1. Li6Nb2O7 (P-1, No. 2): the study of doping limits (r2SCAN, against HSE06's band edges) n-type pinning energy below the CBM 0.57 eV, p-type doping limit above the VBM 0.73 eV
2. Gd2Sn (P63/mmc), transition: Curie: r2SCAN disordered spins mean-field estimate of the Curie point from a disordered-spin calculation 1128 K
3. CuGePS (Pca21, No. 29): HSE06 theoretical smallest direct gap 1.57 eV, theoretical energy gap including spin-orbit interaction 1.26 eV
4. Cd5Te4Se (P3m1, No. 156), Cu_i center: r2SCAN+rVV10 relaxation volume of one Cu interstitial 16.8 Å^3, change in the cell's net magnetic moment due to a single copper interstitial 0.00 Bohr magnetons
5. SrAu2In2 (Pnma, No. 62), (113) slab: r2SCAN work function φ 3.72 eV
6. Cd3ZnTe4 (I-42m, No. 121), Mn_i center: the study of a defect (r2SCAN, against HSE06's band edges) midgap interstitial formation energy E_form relative to the elemental phase 0.57 eV
7. Y11Pd4Cd9 (Cmmm, No. 65), (100) slab: r2SCAN E_surf 1.22 J m-2
8. HfTiAs (I4/mmm, No. 139), (001) slab: the study of adsorption in HSE06+D4 (starting from r2SCAN's structures) HSE06-D4 adsorption energy of NH -0.77 eV, HSE06-D4 adsorption energy of N2 -1.07 eV, NH adsorption energy minus N2 adsorption energy using HSE06 with Grimme's D4 dispersion correction 0.30 eV
9. KCrV2O7 (P2/c, No. 13): r2SCAN+U OH adsorption free energy 0.46 eV, overpotential for the oxygen evolution reaction (OER) 0.88 V, free energy change from *OH to *O 2.11 eV
10. Pd3Ag5 (Cmmm): r2SCAN theoretical band gap 0.00 eV
11. Nd4Au5Zn3 (Pm): r2SCAN shear modulus μ 23 GPa, tensile modulus 63 GPa
12. GaSnTe (R-3m, No. 166): r2SCAN+rVV10 mass density 5.44 g cm⁻³, energy above the lowest-energy combination of other phases 78 meV atom⁻¹, atomization energy per atom 3.20 eV atom⁻¹, density of states at the Fermi energy 0.05 per eV per atom